Simulation summary

Ag₃Ni, (111)-oriented film, about 9 Å thick, with platinum in place of the outermost silver
functional: WC
WF: 5.65 eV

C₆Nb₃Ta₂V (space group C2/m, No. 12)
functional: DFT-PBEsol
volume: 10.7 Å³ per atom

Co₃NV (space group P4/mmm, No. 123)
functional: DFT (LDA)
net magnetization: 0.60 μ_B/atom

CaLiMg₂ (space group P4/mmm, No. 123), (110) surface, 5.1 Å thin film
functional: DFT-PBE
⟨dNN⟩: 3.139 Å
vertical distance between the film's topmost and bottommost nuclei: 3.498 Å
separation of the closest pair of atoms: 3.068 Å

GeSb2Se2Te2 (space group R3m), sheet, 1 layer
functional: DFT-HSE06
remark: doubtful
electron affinity χ: 5.03 eV

4H-silicon carbide, (10-10) surface, H-capped slab of thickness 8.0 Å
functional: HSE06@PBE
IP: 5.62 eV

AsCuSiZr (space group P4/nmm, No. 129), substitutional germanium on the arsenic site, 1 out of 8
functional: DFT-PBE
remark: doubtful: it includes the strain energy of another functional's geometry
ΔE_sub: 0.46 eV

Pb₅S₃SeTe (space group R3m, No. 160), (11-20) surface, 4.3 Å thin film
functional: DFT (LDA)
remark: doubtful: it includes the strain energy of another functional's geometry
surface energy γ: 0.34 J m-2

Tl6NbAsSe8 (space group P-43m)
functional: PET-OMat-S (machine-learned potential)
E_f: -0.42 eV per atom

CeNiAs (space group P63/mmc), (11-20) surface, 4.0 Å film
functional: DFT-PBEsol
remark: doubtful
mean density of states in a window of roughly ±0.2 eV centred on EF: 2.042 states/eV per atom
spin polarisation near the Fermi level: 90.93 %

In2AsP (space group P-4m2), C substituting for P (site 1 of 2), 1 in 6
functional: DFT-PBEsol
calculated electronic gap between occupied and empty levels: 0.000 eV

α-AlHO₂, (010) surface, 4.3 Å thin film
functional: DFT-PBEsol
vertical distance between the film's topmost and bottommost nuclei: 5.014 Å
separation of the closest pair of atoms: 0.985 Å

wurtzite InN (space group P63mc), (10-10) surface, 9.1 Å film
functional: DFT (LDA)
⟨dNN⟩: 2.071 Å
vertical distance between the film's topmost and bottommost nuclei: 7.049 Å
separation of the closest pair of atoms: 2.017 Å

Al5P2As3 (space group R3m), (11-20) surface, 4.0 Å film
functional: AM05
remark: doubtful: it includes the strain energy of another functional's geometry
surface energy γ: 0.67 J m-2

AlIn₂N₈Sc₄Y (space group C2/m, No. 12)
functional: DFT-PBEsol
volume: 11.6 Å³ per atom

BaSb2O6 (space group P-31m), (11-20) surface, 10.8 Å film
functional: DFT-PBE
⟨dNN⟩: 2.053 Å
vertical distance between the film's topmost and bottommost nuclei: 10.25 Å
separation of the closest pair of atoms: 1.862 Å

Ti3AlC2 (space group P63/mmc)
functional: DFT-PBE
mean density of states in a window of roughly ±0.4 eV centred on EF: 0.323 states/eV per atom

AuPt₃ (space group Pm-3m, No. 221)
functional: PET-MAD-S 1.6 (machine-learned potential)
Voigt–Reuss–Hill shear modulus: 42.37 GPa
E_VRH: 118.6 GPa
enthalpy of mixing ΔH_mix with respect to pure Fm-3m gold and Fm-3m platinum: 52.64 meV per atom
νH: 0.400
longitudinal acoustic velocity (polycrystalline average): 3.517 km s⁻¹
vt (polycrystal): 1.438 km s⁻¹

LiAgF2 (space group I-42d), (110) surface, 9.2 Å film
functional: DFT-PBE
surface energy γ: 0.27 J m-2

AlGaN2 (space group P3m1)
functional: PET-MAD-S 1.6 (machine-learned potential)
volume: 10.9 Å³ per atom

wollastonite (calcium metasilicate) (space group P-1, No. 2), neutral oxygen vacancy (site 4 of 9), periodic cell with 30 atoms
functional: DFT-r2SCAN
mean outward NN displacement Δr around the defect: -0.136 Å
largest host-atom relaxation distance: 0.149 Å

alpha-tin (space group Fd-3m, No. 227), (110) surface, H-capped slab of thickness 11.6 Å
functional: DFT-PBE
surface energy referenced to the bulk and molecular H₂: 0.482 J m-2

CdO₃SZn₃ (space group Pm, No. 6), substitutional silver on the cadmium site, (001) biaxial strain ε∥ = +1.5% (ordered-cell indexing), 1 of 4 sublattice sites
functional: DFT-PBE
net magnetic moment of the simulation cell (spin only): 1 μB
maximum local spin moment: 0.265 μB

CuIn₂ (space group Fm-3m, No. 225), neutral copper-on-indium antisite, Cu-rich limit, 24-atom supercell
functional: SevenNet-0 (machine-learned potential)
E_f: 0.70 eV

Hf₃N₄Zr (space group P4/mmm, No. 123), substitutional boron on the nitrogen site (next to 2 Hf and 4 Zr), 1 out of 16
functional: DFT-r2SCAN
remark: doubtful
ΔE_sub: 2.19 eV

lithium hydride (space group R-3m, No. 166), neutral hydrogen vacancy, in-plane strain: -2.4% biaxial, plane: (111), cell size: 54 atoms, μ_H at the H-rich limit
functional: MACE-MPA-0+D3(BJ) (machine-learned potential)
E_f: 1.49 eV

GaN₄Sc₃ (space group R-3m, No. 166), substitutional sulfur on the nitrogen site (next to 3 Ga and 3 Sc), 1 out of 16
functional: DFT-r2SCAN
lattice parameter a: 3.176 Å
length of lattice vector c: 30.89 Å
average of the 6 shortest interatomic distances from the doping site: 2.386 Å
change in average atomic volume: 3.433 %

CNZr₂ (space group P4/mmm, No. 123), (110) surface, 9.2 Å thin film
functional: DFT-PBE
remark: doubtful: it includes the strain energy of another functional's geometry
surface energy γ: 1.38 J m-2

BN₂Na₃ (space group P2₁/c, No. 14), neutral boron vacancy, periodic cell with 24 atoms
functional: DFT-PBE
net magnetic moment of the simulation cell (spin only): 1 μB
maximum local spin moment: 0.453 μB

rhombohedral Sb (space group R-3m), Si substituting for Sb, 1 in 32
functional: DFT-PBEsol
remark: doubtful
mean density of states in a window of roughly ±0.4 eV centred on EF: 0.181 states/eV per atom

HfS₄Sn (space group Imma, No. 74), (110) surface, 5.2 Å thin film
functional: DFT-r2SCAN
⟨dNN⟩: 2.390 Å
vertical distance between the film's topmost and bottommost nuclei: 3.545 Å
separation of the closest pair of atoms: 2.359 Å

Al₄Ni₃ (space group C2/m, No. 12), (001) surface, 13.5 Å thin film
functional: vdW-DF-cx
WF: 4.22 eV